{"formula": "Y2GaSbO7", "sg": "#74", "xc": "r2SCAN", "calculated spin-orbit-corrected direct band-gap energy [eV]": 3.39}
{"formula": "thallium hafnium oxide Tl2HfO3", "sg": "#11", "xc": "r2SCAN+rVV10", "calculated spin-orbit-corrected direct band-gap energy [eV]": 1.92}
{"formula": "BaNb2Xe5F22", "sg": "#69", "xc": "r2SCAN", "calculated spin-orbit-corrected direct band-gap energy [eV]": 3.45}
{"formula": "Li3PaGe2Se6", "sg": "C2/m", "xc": "r2SCAN", "calculated spin-orbit-corrected direct band-gap energy [eV]": 0.96}
{"formula": "barium platinum arsenide BaPt4As6", "sg": "#15", "xc": "r2SCAN", "calculated spin-orbit-corrected direct band-gap energy [eV]": 0.50}
{"formula": "SrSn2Se3", "sg": "Pmc21", "xc": "r2SCAN+rVV10", "calculated spin-orbit-corrected direct band-gap energy [eV]": 0.50}
{"formula": "RaPd(SeO3)2", "sg": "C2/c", "xc": "r2SCAN", "calculated spin-orbit-corrected direct band-gap energy [eV]": 2.21}
{"formula": "Rb2UO2Cl4·2H2O", "sg": "#2", "xc": "r2SCAN", "calculated spin-orbit-corrected direct band-gap energy [eV]": 2.36}
{"formula": "Hg3Cd3Sb2Br6", "sg": "#164", "xc": "r2SCAN+rVV10", "calculated spin-orbit-corrected direct band-gap energy [eV]": 1.75}
{"formula": "IBrCl5", "sg": "C2", "xc": "r2SCAN+rVV10", "calculated spin-orbit-corrected direct band-gap energy [eV]": 1.08}
{"formula": "Hg3SnSe2F6", "sg": "#12", "xc": "r2SCAN", "calculated spin-orbit-corrected direct band-gap energy [eV]": 3.19}
{"formula": "BaGeTeO6", "sg": "#188", "xc": "r2SCAN", "calculated spin-orbit-corrected direct band-gap energy [eV]": 4.14}
{"formula": "La3PoI7", "sg": "P3m1", "xc": "r2SCAN+rVV10", "calculated spin-orbit-corrected direct band-gap energy [eV]": 2.11}
{"formula": "K2Hg3Si2S8", "sg": "#5", "xc": "r2SCAN+rVV10", "calculated spin-orbit-corrected direct band-gap energy [eV]": 2.39}
{"formula": "strontium lanthanum hafnium oxide SrLa2HfO6", "sg": "#146", "xc": "r2SCAN", "calculated spin-orbit-corrected direct band-gap energy [eV]": 5.00}
{"formula": "Bi3O4F", "sg": "#12", "xc": "r2SCAN+rVV10", "calculated spin-orbit-corrected direct band-gap energy [eV]": 2.29}